{"formula": "monoclinic In5Ga2As2Sb5", "sg": "Cm", "xc": "rev-vdW-DF2", "average DOS within approximately ±0.4 eV of the Fermi level [states/eV per atom]": 0.070}
{"formula": "Nb2AlC MAX phase", "sg": "P63/mmc", "xc": "N12", "average DOS within approximately ±0.4 eV of the Fermi level [states/eV per atom]": 0.367}
{"formula": "rhombohedral Pd3Se8", "sg": "R-3", "case": "O(i) (q = 0), simulation box of 44 atoms", "xc": "r2SCAN+rVV10", "average DOS within approximately ±0.4 eV of the Fermi level [states/eV per atom]": 0.516}
{"formula": "rhombohedral LaPd2Ga", "sg": "R-3m", "case": "Zn(Ga), 1 of 8 replaced", "xc": "DFT (r2SCAN)", "average DOS within approximately ±0.4 eV of the Fermi level [states/eV per atom]": 0.519}
{"formula": "LaMn2Al2C", "sg": "P4/mmm", "xc": "hybrid DFT (HSE06)", "average DOS within approximately ±0.4 eV of the Fermi level [states/eV per atom]": 0.298, "spin polarization P close to the Fermi level [%]": 12.04, "maximum spin magnetic moment on a single atom [μB]": 3.013}
{"formula": "monoclinic Ge3Si4C3", "sg": "Cm", "case": "V(Ge) (q = 0) (next to 4 Si), simulation box of 30 atoms", "xc": "MS-B86bl", "average DOS within approximately ±0.4 eV of the Fermi level [states/eV per atom]": 0.161}
{"formula": "orthorhombic Sc3PdO", "sg": "Cmcm", "case": "V(Sc) (q = 0) (14-fold site), simulation box of 30 atoms", "xc": "hybrid DFT (HSE06)", "average DOS within approximately ±0.4 eV of the Fermi level [states/eV per atom]": 0.562}
{"formula": "orthorhombic Ca2Ni2GaC", "sg": "Immm", "case": "V(C) (q = 0), simulation box of 24 atoms", "xc": "DFT (PBEsol)", "average DOS within approximately ±0.4 eV of the Fermi level [states/eV per atom]": 0.484}